compound & symmetry & theory & result \\
\hline
RbAsH₂ & Pmmn, No. 59 & HSE & calculated least direct gap 2.43 eV; calculated band gap with spin-orbit coupling 2.43 eV \\
CsBaNiCl₆ & I4̄m2, No. 119 & r2SCAN+U+rVV10 & magnetisation 0.051 T; spin polarisation at Fermi level 100 % \\
Zn₂PdCl₆ & C2/c, No. 15 & r2SCAN+rVV10 & hole mass (at 11° from c) 8.2 m_e; hole mass (along b) 9.0 m_e; hole mass (at 11° from the normal to the bc plane) 17 m_e \\
Rb₂KNpCl₆ & P2₁/c, No. 14 & r2SCAN+rVV10 shifted to the HSE06 gap & onset of direct absorption at 1 per μm 5.00 eV; calculated onset above band gap 1.18 eV; onset of direct absorption at 10 per μm 5.07 eV; direct absorption at 589 nm 0.00 per μm; efficiency of an ideal solar cell 0.5 μm thick by direct absorption 0.0 % \\
RaSr₂Se₃ & P3̄m1, No. 164 & r2SCAN+rVV10 & distance to the next valence band 0.00 eV \\
gamma-titanium monoaluminide & P4/mmm, No. 123 & r²SCAN & permittivity at 633 nm (ε1) 0.78; permittivity at 633 nm (ε2) 18 \\
ScPa₃N₆ & Cmc2₁, No. 36 & r²SCAN & mean Bader basin volume (Sc) 9.8 Å³; mean Bader basin volume (Pa) 16.4 Å³; mean Bader basin volume (N) 13.9 Å³ \\
W₂RhPt₂ & C2/m, No. 12 & r²SCAN & colour CIELAB (L*) 82; colour CIELAB (a*) 0.00; colour CIELAB (b*) 1; colour CIELAB (C*) 1 \\
Zr6FeSb2 & P-62m & r²SCAN & field gradient Vzz (Sb) 1.18 ×10²¹ V/m²; field gradient's asymmetry (Sb) 0.05; quadrupole coupling size (Sb) 15.5 MHz; highest NQR line (Sb) 4.66 MHz \\
Ti₅Sn₂As₂ & Cmce, No. 64 & r²SCAN & nearest neighbours (Ti–As) 2.55 Å; nearest neighbours (Ti–Sn) 2.77 Å \\
Cu₂Co₃Mn₃O₁₆ & Cm, No. 8 & r2SCAN+U & energy of formation -1.00 eV/atom \\
NaLi₃Pa₄O₁₂ & Im3̄, No. 204 & r2SCAN shifted to the HSE06 gap + spin-orbit coupling & onset of direct absorption at 10 per μm 5.68 eV; direct absorption at 589 nm 0.00 per μm; efficiency of an ideal solar cell 0.5 μm thick by direct absorption 0.0 % \\
molybdic oxide & Pnma, No. 62 & r²SCAN & distance to the next valence band 0.00 eV \\
Co3OF5 & P-1 & r2SCAN+U & gap slope with pressure -26.0 meV/GPa; calculated gap slope with log volume 3.19 eV; calculated least direct gap slope with log volume 2.79 eV; log moment slope with log volume 0.19; hydrostatic bulk modulus 123 GPa \\
Gd₆PoO₁₂ & R3̄, No. 148 & HSE & calculated least direct gap 2.73 eV; calculated band gap with spin-orbit coupling 2.59 eV \\
RbIn(SeO₃)₂ & Pnma, No. 62 & r²SCAN & field gradient Vzz (Rb) 3.36 ×10²¹ V/m²; field gradient's asymmetry (Rb) 0.09; quadrupole coupling size (Rb) 10.9 MHz; highest NQR line (Rb) 5.44 MHz; field gradient Vzz (In) 1.86 ×10²¹ V/m²; field gradient's asymmetry (In) 0.89 \\